DFT results

Sr₆ZnIn (C2/m, monoclinic), neutral vacancy on the strontium sublattice (12-fold site), 32-atom supercell / BEEF-vdW (remark: doubtful: the average over energy may be far from the value at the Fermi level itself, and can even change the other way) / density of states within about 0.4 eV of the Fermi level: 0.991 states/eV per atom
IrCo₄Al₅ (Cmmm, orthorhombic) / r²SCAN / density of states within about 0.4 eV of the Fermi level: 0.412 states/eV per atom
CaPd2O4 (I41/a) / AM05 / density of states within about 0.4 eV of the Fermi level: 0.741 states/eV per atom
Ca₂RhZn₃ (R-3m, rhombohedral), neutral vacancy on the zinc sublattice, 24-atom supercell / MS2 / density of states within about 0.4 eV of the Fermi level: 0.552 states/eV per atom
ordered Ag₂Te₀.₅Se₂.₅ (I4/m, tetragonal), substitutional bismuth impurity at the selenium site (next to 5 Ag and 1 Te), 1 of 15 replaced / PBEsol / density of states within about 0.4 eV of the Fermi level: 0.416 states/eV per atom
HfNbCr4 (F-43m), V substituting for Cr, 1 in 16 / HSE06 / density of states within about 0.4 eV of the Fermi level: 0.397 states/eV per atom
NbMoS₃Se (P1, triclinic), substitutional antimony impurity at the selenium site, 1 of 6 replaced / r²SCAN / density of states within about 0.4 eV of the Fermi level: 0.410 states/eV per atom
Ba5Bi3 (P63/mcm) / r2SCAN+D3(BJ)-ATM / density of states within about 0.4 eV of the Fermi level: 0.398 states/eV per atom
D019 Fe₃Sn, substitutional magnesium impurity at the tin site, 1 of 6 replaced / r2SCAN+rVV10 / density of states within about 0.4 eV of the Fermi level: 0.516 states/eV per atom / spin polarisation near the Fermi level: -31.01 % / largest spin moment on one atom: 2.769 μB
V₅Se₂S₂ (C2/m, monoclinic), neutral vacancy on the vanadium sublattice (next to 2 S, 2 Se and 8 V), 27-atom supercell / LDA / density of states within about 0.4 eV of the Fermi level: 0.772 states/eV per atom
Sc₂PdCuAl₄ (Amm2, orthorhombic), substitutional niobium impurity at the scandium site (next to 10 Al and 3 Cu), 1 of 8 replaced / HSEsol / density of states within about 0.4 eV of the Fermi level: 0.275 states/eV per atom
FeSi (Pm-3m, cubic), substitutional zinc impurity at the silicon site, 1 of 16 replaced / PBEsol (remark: doubtful: the average over energy may be far from the value at the Fermi level itself, and can even change the other way) / density of states within about 0.4 eV of the Fermi level: 0.277 states/eV per atom